Q: What does r2SCAN give for an O atom (bonded to 1 Ga and 2 Zn; 2.64 Å from the defect) at an O vacancy holding two H (charge +2; as one H on metal and a hydroxyl; the missing O was bonded to 1 Ga and 3 Zn; nearest metals Ga at 1.7 Å, Zn at 2.3 Å, Zn at 2.8 Å, Zn at 3.0 Å and Zn at 3.4 Å) in non-crystalline Ga-Zn oxide of metal composition Ga:Zn = 1:2 (remark: such values missed their lab check; a learned potential made the glass)?
A: The NQCC C_Q for ¹⁷O is 4.33 MHz and the electric-field-gradient (EFG) asymmetry η is 0.60.

Task: estimate the transition-state theory on PBEsol result for a single Co adatom on Ru(0001) with 0.25 ML Cr substituted into the top layer (remark: not checked against measurements; the added element's arrangement is assumed).
Answer: rate constant k_hop(25 °C) per path, easiest direction 440000 s⁻¹, rate constant k_hop(100 °C) per path, easiest direction 1e+07 s⁻¹, rate constant k_hop(250 °C) per path, easiest direction 3.7e+08 s⁻¹ and rate constant k_hop(400 °C) per path, easiest direction 2.7e+09 s⁻¹

Task: estimate the PBEsol on r2SCAN+rVV10 geometries result for a T-phase (P4mm) PbZr0.5Ti0.5O3 (001) layer between two grounded Ni (001) contacts (16 cation planes thick, ending in (Zr,Ti)O2 below and PbO above, ordered alloy, fcc Ni strained to fit the film, single domain) (remark: not checked against measurements; an interface reacted; carriers spilled into the film in r2SCAN+rVV10, so barriers and fields reflect a pinned band edge, not the interface).
Answer: difference in electron barrier height averaged over both contacts (upward minus downward polarisation) 0.70 eV

Q: What does harmonic transition-state theory on RPBE//rev-vdW-DF2 give for the elementary step CH3CH2CH3* → CH3CHCH3* + H* on the Al/Cu-terminated η2-CuAl(001) surface, with cell axes ordered b < c < a?
A: The log10 of the reverse reaction rate per site in s⁻¹ at unit coverages and 300 °C is 1.6 and the log10 of the reaction probability per gas-surface collision at 300 °C is -17.1.

Task: estimate the HSE06//r2SCAN+rVV10 result for the reaction HCl(g) → HCl(surface, split or whole) on rearranged form of bare monoclinic ZrO2(001), after adsorbing 8.4 HCl per nm² (1.07 nm² cell) (remark: not checked against measurements; a rebuilt layer, which a real surface needn't reach).
Answer: mean reaction energy between zero coverage and this coverage -1.16 eV and avg. reaction energy, initial coverage 5.6 nm⁻², final coverage as stated -0.72 eV

Q: What does HISS give for oxygen vacancy (V_O) in the vicinity of the Si4O5N2/Si(001) interface (1.3 Å into the Si from interface 2, total charge 0, reaction: Si-Si + H2 → Si-H + H-Si) (remark: one path at one site in one model; not checked against measurements)?
A: The formation energy of the initial state from the neutral site and gas-phase H2 is 0.52 eV, the transition-state energy relative to the isolated neutral site and gas-phase H2 is 1.67 eV and the EFS − E(site⁰) − E(H2, gas) is -0.05 eV.

Q: What does RPBE//r2SCAN+rVV10 give for the etch step *OH + *OH → *O + H2O(g) (H2O forming from OH and a neighbouring OH; once the site has reacted with 2 HBr) on pristine wurtzite ZnO(10-10) (1.34 nm² cell) (remark: not checked against measurements; includes a rearrangement after desorption)?
A: The desorption energy of the gas-phase product is 0.63 eV.

Q: What does PBEsol ΔSCF on r2SCAN+rVV10 geometries give for a Ta atom (bonded to 5 Cl, and to F of the surface) of intact adsorbed TaCl5 on monoclinic HfO2 (-111) surface after fluorination (18.3 × 10¹⁴ F atoms/cm²) (coverage 0.76 per nm²) (remark: not checked against measurements; the surface is metastable, as it has a lower form; partly dissociated, with a bond stretched by over 18%; a bond of the surface opens; less sure for a transition metal in a compound)?
A: The Ta 4f7/2 core-level shift with respect to Ta bound to 5 Cl atoms in gaseous TaCl5 is 0.39 eV.

Q: What does PBE0-D3(BJ)//ωB97X-D3(BJ) give for the reactant complex of the gas-phase protolysis MoBr4 + CH3CH(CH3)OH → Mo(CH3CH(CH3)O)Br3 + HBr (triplet) (remark: not checked against measurements)?
A: The ΔH_298 with respect to the isolated reactants is -72.6 kJ mol⁻¹.

Task: estimate the r2SCAN result for an O vacancy with added 2 H near the interface of amorphous La2O3 on amorphous SiO2 (1.8 Å into the amorphous La2O3 from interface 1) (remark: one site in one model; the defect moves or rebonds away from this site; a lower structure may be missing; the passivant doesn't stay bonded at the defect; an unsure charge correction; its depth differs with its charge; includes a wider rearrangement of the stack; not checked against measurements).
Answer: binding energy relative to 2 separated H interstitials 5.5 Å deep in amorphous La2O3 (positive for binding), with the Fermi level at the a-La2O3 midgap -0.77 eV

Q: What does r2SCAN on HSE06 geometries give for the Hf(Y)–Ge(Y) complex in bixbyite yttrium oxide (charge -1, spin 1/2, on the Y site with 6 O at a mean 2.28 Å and the Y site with 6 O at a mean 2.28 Å, about C1 symmetry, nucleus: Hf with 6 O at 1.97 to 2.22 Å, part of the defect, 3.86 Å from the atom with the most spin) (remark: the isotropic part lacks core polarization)?
A: The isotropic hyperfine coupling constant of ¹⁷⁷Hf is -0.71 MHz and the ¹⁷⁷Hf anisotropic hyperfine parameter b (A∥ = a + 2b) is 0.07 MHz.

Task: estimate the r2SCAN+rVV10 result for the band of the symmetric C-H stretch of CH3 bonded to Si (3 modes per cell) at the reacting site after the step N-H* + SiMe3(NMe2) → N-SiMe3* + HNMe2 on GaN(10-10) with 1 ML NH2 atop surface Ga and 1 ML H atop surface N (one per site) (1.0 nm² cell) (remark: the product may have lower forms).
Answer: intensity-weighted mean harmonic frequency 3003 1/cm, 0→1 transition wavenumber (Morse oscillator estimate) 2875 1/cm and harmonic frequency of the deuterated isotopologue (D replacing H) 2157 1/cm

Task: estimate the transition-state theory on PBEsol with r2SCAN+rVV10's prefactor result for an isolated Hf adatom on Ir(100) (remark: the same calculation in r2SCAN+rVV10 missed its lab check on barriers; the prefactor is assumed, and may be tenfold off).
Answer: exchange rate per path with a surface atom at 25 °C 5e-19 s⁻¹, exchange rate per path with a surface atom at 100 °C 7.1e-13 s⁻¹, exchange rate per path with a surface atom at 250 °C 7.4e-06 s⁻¹ and exchange rate per path with a surface atom at 400 °C 0.057 s⁻¹

Q: What does r2SCAN+rVV10 give for a shorted capacitor of tetragonal (P42/nmc) HfO2 (100) between O-ended RuO2(100) electrodes (8 cation planes thick, clamped to the polar phase's lattice, pseudocubic indices, fourfold axis in the plane along the polar phase's long axis, rutile RuO2 strained to fit the film, abrupt single-domain model) (remark: not checked against measurements)?
A: The minimum principal strain of the electrode matched to the film (tensile positive) is -4.4 % and the electrode ε1 (higher principal value, matched to film, tensile +) is -1.7 %.

Task: estimate the PBEsol on r2SCAN geometries result for Pd on Zr's site in ZrB2 [P6/mmm] (rich limits set by the pure elements or spontaneous vacancies, ignoring other compounds) (remark: not checked against measurements; may not be converged with the cell's size).
Answer: heat of solution of bulk palladium at the Zr-rich limit 5.09 eV and heat of solution of bulk palladium at the B-rich limit 1.84 eV

Q: What does RPBE//rev-vdW-DF2 give for CH3CH2I adsorbed on Mo(110) precovered with 2.3 (Cp) per nm² (1.75 nm² cell) (remark: the same calculation in rev-vdW-DF2 missed its lab check on clean surfaces)?
A: The adsorption energy E_ads (negative = bound) is -0.21 eV.